First-principles data

* a single Ti adatom on Cu(110) under 3% of biaxial compression: r2SCAN+rVV10 (remark: this method missed its lab check on metal adatoms; the adatom is metastable, as it's lower once it enters or rearranges the surface) adsorption energy from the free atom (negative if bound) -3.922 eV
* a single W adatom on Al(111) under 3% of biaxial compression: DFT (PBEsol) (remark: the same calculation in r2SCAN+rVV10 missed its lab check on metal adatoms; the adatom is metastable, as it's lower once it enters or rearranges the surface) adsorption energy from the free atom (negative if bound) -5.129 eV
* gallium adatom on tantalum (110): RPBE (remark: the same calculation in r2SCAN+rVV10 missed its lab check on metal adatoms) adsorption energy from the free atom (negative if bound) -2.871 eV
* niobium adatom on silver (100): RPBE (remark: the same calculation in r2SCAN+rVV10 missed its lab check on metal adatoms) adsorption energy from the free atom (negative if bound) -2.479 eV
* palladium adatom on gold (100): RPBE (remark: the same calculation in r2SCAN+rVV10 missed its lab check on metal adatoms) adsorption energy from the free atom (negative if bound) -2.656 eV
* one Au adatom on monolayer WSe2 stretched biaxially by 1.5%: HSE06+D3(BJ)//r2SCAN+rVV10 (remark: the same calculation in r2SCAN+rVV10 missed its lab check on metal adatoms) adsorption energy from the free atom (negative if bound) -0.937 eV
* a single Pd adatom on Rh(111): RPBE (remark: the same calculation in r2SCAN+rVV10 missed its lab check on metal adatoms) adsorption energy from the free atom (negative if bound) -2.685 eV